Calculated properties

DFT-PBE predicts that ScInGaN3 (space group I4mm) has a ΔHf of -0.5 eV per atom.

DFT-PBE gives AlIn2Sc3N6 (space group Cm) (remark: doubtful: it includes the strain energy of another functional's geometry) a ΔHf of -1.1 eV per atom.

r2SCAN+D3(BJ) predicts that Sn2TiS4Se2 (space group P3m1) has a ΔHf of -0.8 eV per atom.

DFT-PBE predicts that Ga4In3Sb7 (space group R3m) (remark: doubtful: it includes the strain energy of another functional's geometry) has a ΔHf of -0.1 eV per atom.

DFT (LDA) gives TaTi2Ni2Si3 (space group Pm) (remark: doubtful: it includes the strain energy of another functional's geometry) a ΔHf of -0.5 eV per atom.

In experiments on V2Na4O7 (phase not stated), the formation enthalpy is -2926.3 kJ/mol (298 K). PBE+U predicts that V2Na4O7 (space group C2/m) has a ΔHf of -2.3 eV per atom.

DFT-PBE predicts that SnGeSeS3 (space group P1) has a ΔHf of -0.3 eV per atom.

In the lab, Mg3Sb2 (P-3m1) shows a formation enthalpy of -68.1 kcal/mol. PET-OMAD-S (machine-learned potential) predicts that alpha-Mg3Sb2 has a ΔHf of -0.4 eV per atom.

MACE-MPA-0 (machine-learned potential) gives NaGa2 (space group I4/mmm) (remark: doubtful: it relaxed to a cell whose proportions differ from the given one's by over 8%) a ΔHf of -0.1 eV per atom.

DFT (LDA) gives ScGaLu2O6 (space group P-6m2) a ΔHf of -3.5 eV per atom.

DFT-r2SCAN predicts that ZnCuO2 (space group F-43m) (remark: doubtful: it includes the strain energy of another functional's geometry) has a ΔHf of -1.1 eV per atom.

DFT-r2SCAN predicts that Cs2SiBrI5 (space group I4mm) has a ΔHf of -1.2 eV per atom.

DFT (LDA) predicts that WHfSi4 (space group C2/m) has a ΔHf of -0.4 eV per atom.

Experiment gives Nb2O5 (phase not stated) a formation enthalpy of -463.2 kcal/mol (298 K). DFT-PBE gives Nb2O5 (space group Pbam) a ΔHf of -2.7 eV per atom.

PET-OMAD-S (machine-learned potential) gives Li3PS2Se2 (space group P-42_1m) (29% unlike-species pairs, Cmm2 ordering) (remark: doubtful: the cells may differ in a second way, such as a distortion that only some of them made, so their differences needn't come from the stated change) a ΔHf of -0.9 eV per atom.

DFT (LDA) gives GeBiSbSe4 (space group R3m) a ΔHf of -0.3 eV per atom.